DFT results

[HSE06 with a spin-orbit shift] vertical PbI2/BiBrTe heterostructure of monolayers: computed lower sheet's gap = 1.226 eV, computed upper sheet's gap = 2.450 eV
[HSE06 with a spin-orbit shift] vertical ZrNI/BiBrTe heterostructure of monolayers: computed lower sheet's gap = 1.226 eV, computed upper sheet's gap = 1.168 eV